crystal  space group  case  functional  remark  result
RuSi₂V₅  P4̄m2, No. 115  -  v2-sregTM  -  density of states N(E) averaged over approximately E_F ± 0.4 eV 0.594 states/eV per atom
ordered Cd₀.₅Zn₀.₅S₀.₇₅Se₀.₂₅  Amm2, No. 38  P-on-S substitution (P_S) (site 2 of 2), substituted fraction x = 1/12  HSE06  doubtful: it includes the strain energy of another functional's geometry  substitution energy 2.80 eV